{"compound": "PrOsSi", "space_group": "P4/nmm", "method": "DFT (r2SCAN)", "remark": "4f moments left out", "net moment [μB per atom]": 0.00}
{"compound": "triclinic lithium aluminum niobium oxide Li7AlNb2O10", "space_group": "P-1", "method": "PBE0", "net moment [μB per atom]": 0.00}
{"compound": "Ta22TlGa5SnC16", "space_group": "P3m1", "method": "DFT (r2SCAN)", "net moment [μB per atom]": 0.00}
{"compound": "monoclinic magnesium vanadium oxide Mg2V2O7", "space_group": "C2/m", "method": "r2SCAN+U", "net moment [μB per atom]": 0.00}
{"compound": "tetragonal CsAlSi4Te10", "space_group": "I-4", "method": "DFT (r2SCAN)", "net moment [μB per atom]": 0.00}
{"compound": "triclinic Mg23GeN16", "space_group": "P1", "method": "r2SCANh", "net moment [μB per atom]": 0.00}
{"compound": "rhombohedral intermetallic Pd6Au3In", "space_group": "R-3m", "method": "DFT (r2SCAN)", "net moment [μB per atom]": 0.00}
{"compound": "orthorhombic Zn2NF", "space_group": "Pna21", "method": "hybrid DFT (HSE06)", "net moment [μB per atom]": 0.00}